First-principles data

formula	case	theory	remark	result
reaction MoH2Cp2* → MoHCp2* + H* on Mo(110) precovered with 11.4 H per nm²	slab cell with a surface area of 1.75 nm²	r2SCAN+rVV10//rev-vdW-DF2	the same calculation in rev-vdW-DF2 missed its lab check on clean surfaces' barriers; an adsorbed state may be short-lived	forward activation barrier from the adsorbed reactant 0.41 eV
decomposition of adsorbed BH$_2$N(C(CH$_3$)(NCH$_3$))(CH$_3$) to adsorbed N,N'-dimethylacetamidinate and adsorbed BH$_2$ over Ru(0001)	Me-amd: N,N'-dimethylacetamidinate	optB88-vdW//rev-vdW-DF2	the same calculation in rev-vdW-DF2 missed its lab check	forward activation barrier from the adsorbed reactant 0.86 eV; apparent activation barrier, referenced to the gas-phase reactant -2.40 eV